Calculated properties

## GaN$_3$ScY (space group Pm), in the unit cell of YScAlN$_3$
DFT-PBE results
hole mass (harmonic mean over directions): 0.595 m_e

## CuRh2O4 (space group Fd-3m), at 6 GPa
DFT-PBEsol results
remark: doubtful: the average over energy may be far from the value at the Fermi level itself, and can even change the other way
density of states within about 0.4 eV of the Fermi level: 0.638 states/eV per atom
spin polarisation near the Fermi level: -26.23 %

## CaCuOTe (space group Pmmm)
PBE+D4 results
density of states within about 0.2 eV of the Fermi level: 0.402 states/eV per atom
mean Fermi velocity: 4.191 10⁵ m/s

## Al$_5$InN$_6$ (space group Cm)
DFT-r2SCAN results
volume: 11 Å³ per atom